compound  symmetry  system  method  result
NbAlO$_3$  P$\bar{6}$m2, no. 187  -  r²SCAN  atomic volume 10.2 Å³ per atom
Mo$_4$Ta$_2$Hf$_{26}$C$_{19}$N$_{13}$  P4/mmm, no. 123  point defect V$_\text{N}^{0}$, N-rich  r²SCAN  E$_f$ 0.72 eV
Cd$_3$Te$_2$S  P3m1, no. 156  -  r²SCAN  enthalpy of formation -0.60 eV per atom
In4Se5S  Imma  -  r2SCAN+rVV10  bulk modulus B$_0$ 49 GPa